Hf₂PtAs (P2₁/m); DFT (r2SCAN); heat of formation: -1.08 eV/atom